Computed values

Sc₂Mg₃Cu₄ (P3̄m1) by r2SCAN meta-GGA -> shear modulus 35.8 GPa, Young's modulus 93.1 GPa, Poisson ratio 0.30, density 4.62 g/cm³, hydrostatic bulk modulus 77.1 GPa, universal anisotropy index 1.5